Sc5Zn4Al intermetallic [No. 123], (101) surface plane, film 13.0 angstroms in thickness by hybrid DFT (HSE06) (remark: doubtful: it includes the strain energy of another functional's geometry) -> surface formation energy 1.57 J m⁻²